Calculated properties

| Crystal | Space group | System | Method | Electronic density of states near the Fermi level (within about 0.4 eV) [states/eV per atom] |
|---|---|---|---|---|
| RhPd3Ge4 | Pm | neutral vacancy on the Pd sublattice (site 3 of 3), 32-atom cell | PBEsol | 0.289 |